{"formula": "the reaction Al(CH3)3* → Al(CH3)2* + CH3* on Ru(10-15) precovered with 5.9 Al per nm²", "case": "1.35 nm² cell", "xc": "r2SCAN+rVV10//rev-vdW-DF2", "remark": "the same calculation in rev-vdW-DF2 missed its lab check on clean surfaces' barriers; an adsorbed state may be short-lived; it may split as it lands; no saddle, as the path falls straight to the products; further bonds break past the saddle", "energy of the highest point on the proposed path relative to the adsorbed reactant [eV]": 0.10}